Calculated properties

Task: estimate the r2SCAN result for PbBi2Nb2O9 (I4/mmm).
Answer: ΔHf -2.1 eV atom⁻¹